Simulation summary

Li on Hf's site in monoclinic HfO2 (P21/c) (net spin 3 μB at charge +2 and 2 μB at charge +1) was studied in HISS (remark: the same atoms are lower as another defect; the spin is unsure; the host also self-traps holes; such values missed their lab check), where its vertical photoionization energy (hole release from charge +2) equals 2.22 eV.